* tetragonal SrPdPtSn2 (P4/nmm): r²SCAN NN Pd–Sn separation 2.66 Å, NN Pt–Sn separation 2.67 Å, NN Sr–Pt separation 3.51 Å
* monoclinic C6H5HgN5S2 (C2/c): r²SCAN+rVV10 NN N–H separation 1.01 Å, NN C–H separation 1.08 Å, NN C–N separation 1.17 Å, NN C–S separation 1.65 Å, NN Hg–N separation 2.44 Å
* orthorhombic LuFeC2 (Amm2): r²SCAN minimum C–C interatomic distance 1.41 Å, NN Fe–C separation 1.92 Å, NN Lu–C separation 2.55 Å
* tetragonal Zr2CuZn (P4/mmm): r²SCAN NN Zr–Cu separation 2.83 Å, NN Zr–Zn separation 2.87 Å
* monoclinic Na3InBi2 (P21/c): r²SCAN+rVV10 NN In–Bi separation 2.95 Å, NN Na–Bi separation 3.08 Å
* Cs3NdDy2Te6 (C2/m): r²SCAN+rVV10 NN Dy–Te separation 3.10 Å, NN Nd–Te separation 3.18 Å, NN Cs–Te separation 3.74 Å
* C10H10LiNO3 (C2): r²SCAN+rVV10 NN N–H separation 1.03 Å, NN C–H separation 1.08 Å, NN C–O separation 1.25 Å, minimum C–C interatomic distance 1.37 Å, NN Li–O separation 1.91 Å
* Sc4MgHf2 (R-3m): r²SCAN minimum Hf–Hf interatomic distance 3.07 Å, NN Sc–Hf separation 3.21 Å, minimum Mg–Mg interatomic distance 3.24 Å, minimum Sc–Sc interatomic distance 3.24 Å
* rhombohedral lithium tungsten oxide (R-3): r²SCAN NN W–O separation 1.78 Å, NN Li–O separation 1.93 Å
* rhombohedral MgFe3C (R-3m): r²SCAN NN Fe–C separation 1.95 Å, NN Mg–Fe separation 2.70 Å
* monoclinic C11H10CrO3 (P21/m): r²SCAN+rVV10 NN H–C separation 1.08 Å, NN C–O separation 1.16 Å, minimum C–C interatomic distance 1.41 Å, NN Cr–C separation 1.81 Å
* C17H14ClN3O4S (P-1): r²SCAN+rVV10 NN C–Cl separation 1.74 Å, NN C–S separation 1.74 Å